DFT results

When a Si vacancy near the interface of SiO2 on 4H-SiC(1-100) (5.5 Å into the 4H-SiC from interface 1, at a site bonded to 4 C) is calculated with DFT-HSE06 (remark: one site in one model; one charge is only metastable; this method missed its lab check), the ε(-3/-4) − E_VBM, 4H-SiC is 3.37 eV, the EC − E(-3/-4) for 4H-SiC is -0.24 eV, the E(-3/-4) − EV, with EV of amorphous SiO2 is 5.53 eV and the Ec − E(-3/-4), amorphous SiO2 is 1.94 eV.